Calculated properties

* amorphous Ga-Zn-O with Ga:Zn = 2:1, Zn atom (bonded to 4 O; 3.86 Å from the defect) at interstitial H (charge -1; as H on metal; nearest metals Zn at 1.7 Å, Zn at 1.7 Å, Ga at 2.5 Å, Ga at 3.1 Å and Ga at 3.3 Å): r2SCAN (remark: such values missed their lab check; a learned potential made the glass; usually not the lowest form at this charge; includes a lasting rearrangement of the glass; the sign means little, as η is near 1) quadrupole coupling C_Q of ⁶⁷Zn -10.3 MHz, field-gradient asymmetry η 0.97
* low-cristobalite SiO$_{2}$ (101) facet terminated by single silanols at 4.9/nm², C atom (in a molecule with no bond to the surface; bonded to 3 H and Si; one of 3 alike) of intact adsorbed trimethyl(pyrrolidino)silane, 0.61 nm⁻² coverage: r2SCAN ΔSCF on r2SCAN+rVV10 geometries (remark: not checked against measurements) core-level C 1s binding-energy shift (relative to C bonded to 3 H and Si in gaseous SiMe3(NC4H8)) 0.05 eV
* pristine β-Ga$_{2}$O$_{3}$(010), Cl atom (bonded to Ga of the surface) of reacted AlCl3 (split into AlCl2 (on Ga and O) and Cl (on Ga)), 0.73 nm⁻² coverage: PBEsol ΔSCF on r2SCAN+rVV10 geometries (remark: its lab check passed, but had no case like this; the surface is metastable, as it has a lower form; other products may be lower) core-level Cl 2p3/2 binding energy (from the vacuum level of the adsorbate-free surface, calibrated to one measured line) 204.29 eV
* gas-phase oxidative addition Ru(tmm)(CO)2 + H2S → RuH(tmm)(SH)(CO)2, tmm: trimethylenemethane: ωB97X-D3(BJ) activation entropy at 298 K and 1 bar (from separated reactants, triplet path) -130.7 J/(mol K), zero-point contribution to the activation enthalpy (from separated reactants, triplet path) -9.4 kJ/mol
* amorphous In-Ga-O with In:Ga = 2:1, O atom (bonded to 2 In and 1 Ga; 2.59 Å from the defect) at an O vacancy (charge 0; the missing O was bonded to 4 In; nearest metals In at 1.8 Å, In at 1.9 Å, In at 2.4 Å, In at 2.5 Å and Ga at 3.5 Å): LAK on r2SCAN geometries (remark: such values missed their lab check; a learned potential made the glass) quadrupole coupling C_Q of ¹⁷O 5.66 MHz
* ordered Hf$_{0.5}$Zr$_{0.5}$O$_{2}$ [Pc], Sc–Sc complex (Sc$_{Hf}$–Sc$_{Hf}$), polar orthorhombic phase, Hf and Zr in alternate (001) planes, charge -1, spin 1/2, about C1 symmetry, nucleus: O with 1 Hf at 2.02 Å, 1 Zr at 2.12 Å and 1 Sc at 2.16 Å, 2.68 Å from the atom with the most spin: r2SCAN on HSE06 geometries (remark: this charge is never the stable one; in a test radical the isotropic part was over 25% off the all-electron value) isotropic ¹⁷O hyperfine coupling a -9.73 MHz, axial ¹⁷O hyperfine coupling b (A∥ = a + 2b) -10.1 MHz
* wurtzite AlN with Ca on 6.25% of the cation sites and compensating vacancies on 2.08% of the N sites, stress-free, one quasi-random Al45Ca3N47 cell, lowest unconstrained path found for polarization reversal in 48 formula units: HSE06 on r2SCAN+rVV10 geometries (remark: not checked against measurements) switching barrier 71.9 meV per formula unit
* the aqueous equilibrium [Ce(H2O)8]³⁺ + NCS⁻ ⇌ [Ce(NCS)(H2O)7]²⁺ + H2O, ligand, in any protonation state: thiocyanate: ωB97M-V/C-PCM//B3LYP-D4 with no outer waters (remark: the same calculation in ωB97M-V/SMD missed its lab check) log10 of the binding constant at 25 °C 6.3
* cubic Sc$_{2}$O$_{3}$, Ru at an interstitial site (Ru$_{i}$): r2SCAN (remark: this charge state isn't settled) distance from the Ru atom to its nearest neighbour, O (charge +5) 1.96 Å
* amorphous Ga-Zn oxide (Ga:Zn = 5:1), O atom (bonded to 3 Ga; 2.37 Å from the defect) at interstitial H (charge -1; as H on metal; nearest metals Ga at 1.5 Å, Ga at 2.4 Å, Ga at 2.6 Å, Ga at 3.0 Å and Ga at 3.1 Å): HSE06 on r2SCAN geometries (remark: such values missed their lab check; a learned potential made the glass; usually not the lowest form at this charge) quadrupole coupling C_Q of ¹⁷O 6.33 MHz
* amorphous In-Zn-O with In:Zn = 5:1, In atom (bonded to 5 O at 2.04 to 2.24 Å), quenched structure 4, no defects: LAK on r2SCAN geometries (remark: such values missed their lab check, which had only other elements; a learned potential made the glass) quadrupole coupling C_Q of ¹¹⁵In 92 MHz
* clean (110) surface of NiAl, surface Ni atom (bonded to 6 Al and 4 Ni, and to Mg of the adsorbate; 0.1 Å below the adsorbate-free surface's top heavy atom; one of 2 alike) beside adsorbed MgCp2 (with a ligand detached from its metal), 1.08 nm⁻² coverage: r2SCAN on r2SCAN+rVV10 geometries (remark: partly dissociated, with a bond stretched by over 18%) Bader charge of Ni (ground state) -1.88 e, Bader charge of Ni (with the core hole, counting its charge) -1.01 e, range of the initial-state Ni 2p3/2 shifts over the like atoms (highest less lowest) 0.10 eV
* α-Al$_{2}$O$_{3}$ [R$\bar{3}$c], Si at an interstitial site (Si$_{i}$), in the q = +2 charge state: r2SCAN + T-matrix (remark: not checked against measurements; the defect's scattering is probably a little low; a charged defect's resonance can depend on the cell's size) lowest resonant phonon-scattering frequency (sharp or broad, from the scattering phase shifts) 4.9 THz
* diamond cubic Si [Fd-3m], Ga on Si's site next to Sn on Si's site, in its lowest form at each charge: DD-r2SCAN lowest principal value of the elastic dipole (positive if it expands the crystal) (charge 0) 3.7 eV, middle principal value of the elastic dipole (positive if it expands the crystal) (charge 0) 11.5 eV, highest principal value of the elastic dipole (positive if it expands the crystal) (charge 0) 11.5 eV
* wurtzite GaN, Mn–vacancy complex (Mn$_{Ga}$–Vac$_{N}$), charge -1, spin 2, about C1 symmetry, nucleus: N with 4 Ga at 1.94 to 1.95 Å, 4.31 Å from the atom with the most spin: HSE06 (remark: may be spin-contaminated) isotropic ¹⁴N hyperfine coupling a -3.44 MHz, axial ¹⁴N hyperfine coupling b (A∥ = a + 2b) -0.27 MHz, quadrupole coupling eQVzz/h of ¹⁴N 0.24 MHz, field-gradient asymmetry η 0.77, net spin on the atom (in its Voronoi cell) -0.031 electrons, net s spin on the atom (in its PAW sphere) -0.005 electrons
* bare diamond(100), with symmetric dimers (2×1), surface C atom (bonded to 3 C, and to N of the adsorbate; 0.1 Å above the adsorbate-free surface's top heavy atom) beside reacted Hf(NMe2)4 (split into C8H23HfN4 (on C) and H (on C)), coverage 0.99 per nm²: r2SCAN on r2SCAN+rVV10 geometries (remark: other products may be lower) Bader charge of C (ground state) 0.28 e, Bader charge of C (with the core hole, counting its charge) -0.65 e
* zinc-blende ZnS [F-43m], vacancy of S, net spin 1 μB at charge -1 and 0 μB at charge -2: HISS (remark: such barriers missed their lab check, and real ones can be far lower) classical capture barrier from the configuration-coordinate curves (electron capture at charge -1) 0.02 eV, Marcus capture barrier (electron capture at charge -1) 0.02 eV
* interstitial C defect in the near-interface region of an Al$_{2}$O$_{3}$/4H-SiC(0001) stack, 1.1 Å from the Si-face 4H-SiC (0001) interface (interface 1) into the amorphous Al$_{2}$O$_{3}$, (1 Al + 2 O) bonded at q = +2, (3 Al + 1 O) bonded at q = -2: TASK (remark: one site in one model; includes a wider rearrangement of the stack; the defect moves or rebonds away from this site; not converged with the cell's size; its depth differs with its charge; the same calculation in HSE06 missed its lab check) effective correlation energy U (charge -1) -0.71 eV
* addition W((CH$_{3}$)$_{3}$CN)2(N(CH$_{3}$)$_{2}$)2(g) + NH$_{3}$(g) → W((CH$_{3}$)$_{3}$CNH)((CH$_{3}$)$_{3}$CN)(N(CH$_{3}$)$_{2}$)2(NH$_{2}$)(g): r2SCAN-D4//ωB97X-D3(BJ) (remark: not checked against measurements) reaction enthalpy at 298 K -4.4 kJ/mol
* Cl/Ge(001)-(2×1), reaction SiH2Cl2(g) + Cl* → H* + SiHCl3(g) (exchange with a surface group; the two bonds swap partners) at a surface Sn atom next to Ge, 2.56 nm² surface cell: ωB97M-V//r2SCAN+rVV10 with a CCSD(T) cluster correction (remark: not checked against measurements) activation barrier (from the adsorbed state) 1.46 eV, transition-state energy (relative to the separated reactants) 1.15 eV, reverse barrier (from the adsorbed products) 1.68 eV, overall barrier (largest rise from any state to a later one, desorption included) 1.46 eV
* SiHCl$_{3}$ adsorbed on bare rutile-phase TiO$_{2}$(110), non-dissociative adsorption, θ = 0.87 nm⁻²: HSE06-D3//r2SCAN+rVV10 (remark: not checked against measurements; depends on the slab's thickness; at best metastable, as a reacted form is lower in r2SCAN+rVV10) adsorption energy (negative if bound) -0.99 eV
* uncharged 180° domain wall in an SnS-type monolayer of PbGeS$_{2}$ (Ge and S above, Pb and S below), started on a row with a lower metal, two walls per 6 cells: PBEsol (remark: not checked against measurements; the wall may be at a saddle, and functionals differ widely) wall energy (negative if stripes are preferred) 41.36 meV/Å, peak polar displacement between the walls as a share of the uniform layer's 1.03
* Mn substituting for Si at the (113) twin boundary in C54 TiSi$_{2}$, 1.4 solutes/nm², a < b < c setting: PBEsol + Landauer transport (remark: the same calculation in r2SCAN missed its lab check on pure metals' clean boundaries; the solute changed the boundary's structure; may not be converged) specific resistance added to the clean boundary's 0.31 fΩ m², specific resistance 1.97 fΩ m², mean electron reflection probability 54.1 %, Landauer conductance per area 0.2753 ×10¹⁵ S/m²
* tetragonal SrTiO3 [I4/mcm], Mo on Ti's site, net spin 1 μB at charge +1 and 2 μB at charge 0: r2SCAN (remark: depends on the cell's size; may include a distortion of the host itself; this method missed its lab check) transition level above valence band (+1/0) 2.11 eV, transition level below conduction band (+1/0) 0.19 eV